Simulation summary

| compound | space group | method | result |
|---|---|---|---|
| CaZn2(PO4)2 | P-1 | r2SCAN | rms displacement along one axis at 298 K (Ca) 0.093 Å; rms displacement along one axis at 298 K (Zn) 0.099 Å; rms displacement along one axis at 298 K (P) 0.079 Å; rms displacement along one axis at 298 K (O) 0.105 Å |
| EuNaGeO$_{4}$ | Pnma | r2SCAN | rms displacement along one axis at 298 K (Na) 0.110 Å; rms displacement along one axis at 298 K (Eu) 0.075 Å; rms displacement along one axis at 298 K (Ge) 0.074 Å; rms displacement along one axis at 298 K (O) 0.095 Å |